compound, symmetry, method, remark, alloy formation enthalpy from the C2/m parent compounds K₂CdBr₄ and K₂CdCl₄ [meV per atom]
monoclinic K₂CdBr₂Cl₂, C2/m, DFT-r2SCAN, doubtful: the cell and its end members may not have kept one structure, 4.190